{"compound": "(10-14) MgCl2 surface", "system": "ligand transfer Cl* + Hacnac → acnac* + HCl (acnac = 4-iminopent-2-en-2-olate), which hands acnac to a top Mg atom (originally bonded to 5 Cl), 1.56 nm² slab cell", "method": "r²SCAN+rVV10", "remark": "the product has a lower form", "length of the new O-Mg bond in the product [Å]": 1.92}